DFT results

We ran r²SCAN on HSE06 geometries on the S–vacancy complex (S_N–Vac_N) in wurtzite GaN (charge +1, spin 1/2, about C1 symmetry, nucleus: Ga with 3 N at 1.93 to 1.95 Å, with the most spin) (remark: the isotropic part lacks core polarization; in a test radical the isotropic part was over 25% off the all-electron value) and found that its A_iso(⁶⁹Ga) is 662 MHz and its axial hyperfine coupling constant b of ⁶⁹Ga (with A∥ = a + 2b) is 35.5 MHz.
When Si on Ga's site next to Ti on Ga's site in β-Ga2O3 [C2/m] (charge +1, spin 1/2, on the Ga site with 4 O at a mean 1.84 Å and the Ga site with 6 O at a mean 2.00 Å, about Cs symmetry, nucleus: Ga with 6 O at 1.93 to 2.08 Å, 3.07 Å from the atom with the most spin, mean of 2 alike) is calculated with HSE06 (remark: the isotropic part lacks core polarization), the A_iso(⁶⁹Ga) is 123 MHz and the axial hyperfine coupling constant b of ⁶⁹Ga (with A∥ = a + 2b) is 1.38 MHz.